DFT results

Crystal, Theory, Remark, Result
rhombohedral GeSb2Te4(0001)/B1 MgO(100) heterostructure, r2SCAN+rVV10 with HSE06 band edges, -, valence band offset (GeSb2Te4 relative to MgO) 1.77 eV
film of trigonal Si3N4(10-10) on cubic Fe(110), r2SCAN+rVV10, an idealized interface; this method failed its lab check, inverse interface capacitance with both electronic and lattice screening -0.9 m²/F; excess equivalent oxide thickness Δt_eq with ions relaxed in the field -0.3 angstrom
VSi-terminated V3Si(001) with an Au(001) overlayer, r2SCAN+rVV10, -, "interface separation energy 3.33 J m-2; effective work of adhesion min(W_sep, 2γ_metal) 2.79 J m-2; wetting angle 0 degrees; interfacial separation 2.06 angstrom"
In0.4375Al0.5625As/In0.5Al0.0625Ga0.4375As heterostructure on InP(001), HSE06 + spin-orbit coupling, -, conduction band offset (In0.5Al0.0625Ga0.4375As relative to In0.4375Al0.5625As) -0.536 eV; valence band offset (In0.4375Al0.5625As relative to In0.5Al0.0625Ga0.4375As) -0.250 eV; theoretical energy gap of In0.4375Al0.5625As 1.528 eV; theoretical energy gap of In0.5Al0.0625Ga0.4375As 0.742 eV